Computed values

## trigonal FeV<sub>2</sub> in #164
DFT (LDA) results
density of states within about 0.2 eV of the Fermi energy: 0.657 states/eV per atom

## tetragonal RhPt<sub>2</sub>Fe in #119
DFT-PBEsol results
remark: without LO-TO splitting
highest-frequency Γ mode without LO–TO splitting: 205 cm⁻¹

## hexagonal Ru<sub>3</sub>Zr<sub>3</sub>Si<sub>2</sub>Ge in #189, ordered P-62m structure with 50% unlike-atom pairs
HSE03 results
density of states within about 0.4 eV of the Fermi energy: 0.369 states/eV per atom

## ZrSiO4 in I41/amd
HSEsol results
calculated minimum direct band gap: 6.730 eV

## BaCaGeS4 in #11, -2% uniaxial strain along [100]
DFT-r2SCAN results
average electron effective mass: 0.87 mₑ

## tetragonal CuPdSrAsSb in #129
MS-B86bl results
remark: doubtful
density of states within about 0.2 eV of the Fermi energy: 0.373 states/eV per atom

## V4Fe5Ge in P4/mmm
DFT-r2SCAN results
remark: doubtful
net spin moment: 0.5 μB/atom

## anatase (TiO<sub>2</sub>)
DFT-PBEsol results
minimum optical phonon frequency ω<sub>min</sub> at the Γ point (imaginary modes negative): 139.2 cm⁻¹
ε<sub>∞</sub> (isotropic average): 6.716
n<sub>∞</sub> (orientational average): 2.592
extraordinary minus ordinary refractive index: -0.113
experimental value: electronic permittivity = 6.25 (anatase, at 600 nm), refractive index = 2.54 (anatase, at 550 nm), size of the birefringence = 0.073 (anatase, at 589 nm, uniaxial negative)